Simulation summary

Task: estimate the r²SCAN+rVV10 result for a bilayer with tungsten sulfoselenide on top of tungsten disulfide.
Answer: binding energy 17.81 meV/Å², spacing 3.409 Å and interface dipole 0.008 eV

Q: What does r²SCAN+rVV10 with dielectric-dependent hybrid r²SCAN band edges give for F-43m InSb(110) on P-4m2 CdZnTe2(100) [zincblende (110)], fit 3 (remark: this method missed its lab check)?
A: The valence offset (film less substrate) is 0.91 eV and the conduction offset (film less substrate) is -0.83 eV.

Task: estimate the r²SCAN with HSE06 band edges result for Pt2Si on Si(111), with segregated Se (remark: this method failed its lab check).
Answer: electron barrier 0.36 eV and hole barrier 0.76 eV

Task: estimate the r²SCAN+rVV10 result for the platinum digermanide (010) [Pnnm]/triiron aluminide (100) [Fm-3m] interface.
Answer: work of separation 3.68 J/m², shortest distance across 2.50 Å and contact potential 0.70 eV

Task: estimate the a dielectric-dependent hybrid with spin–orbit coupling result for a PbZr0.5Ti0.5O3/Ba0.5Sr0.5Zr0.75Hf0.25O3 heterostructure on Ba0.5Sr0.5Zr0.75Hf0.25O3(001).
Answer: hole barrier from the first layer into the second 1.288 eV, computed first layer's gap 3.070 eV and computed second layer's gap 5.609 eV

Task: estimate the r2SCAN result for Ge(001)/NiGe(001) heterointerface with As atoms occupying Ge sites (1.03×10¹⁴ per cm²) (remark: the Fermi level reaches a band edge; an idealized interface; this method failed its lab check).
Answer: electron barrier 0.34 eV and hole barrier 0.01 eV

Task: estimate the dielectric-dependent PBE0 result for boron oxide in contact with SiGe (remark: a learned potential made the glass; this method failed its lab check).
Answer: computed insulator gap 10.384 eV

Q: What does r²SCAN with HSE06 band edges give for the hafnium oxide/iridium trisilicide interface (remark: a learned potential made the glass; doubtful)?
A: The hole barrier is 4.108 eV.

Task: estimate the r2SCAN result for largely disordered CaW on amorphous Al2O3 with 7 O/nm² between them (remark: a learned potential made the glass; this method failed its lab check).
Answer: effective work function 3.297 eV

Q: What does r²SCAN+rVV10 give for the palladium monosilicide (011) [Pnma]/Ti2Se(010) [Pnnm] interface?
A: The work of separation is 2.88 J/m², the shortest distance across is 2.47 Å and the contact potential is 1.09 eV.

Task: estimate the HSE06 with spin–orbit coupling result for an InAs0.8125Sb0.1875/aluminum antimonide heterostructure on GaSb(001).
Answer: electron barrier from the first layer into the second 1.335 eV, hole barrier from the first layer into the second 0.010 eV, computed first layer's gap 0.111 eV and computed second layer's gap 1.456 eV

Q: What does r2SCAN give for crystalline HfMg on amorphous ZrO2 (remark: a learned potential made the glass)?
A: The work function of the parted electrode is 3.718 eV and the unrelaxed work of separation is 3.734 J/m².